DFT results

| compound | system | functional | remark | quadrupole coupling C_Q of ¹⁷O [MHz] | field-gradient asymmetry η |
|---|---|---|---|---|---|
| amorphous InGaZnO4 of low density (4.75 g/cm³) | O atom (neighbours Zn at 2.05 Å (which has 4 O), In at 2.17 Å (5 O), In at 2.19 Å (3 O), In at 2.30 Å (6 O); 2.94 Å from the defect) at an O vacancy (charge 0; the missing O was bonded to 2 In and 1 Zn; nearest metals In at 1.8 Å, Zn at 2.2 Å, In at 2.5 Å, Ga at 3.3 Å and In at 3.6 Å) | HSE06 on r2SCAN geometries | such values missed their lab check; a learned potential made the glass; includes a lasting rearrangement of the glass | -2.76 | 0.46 |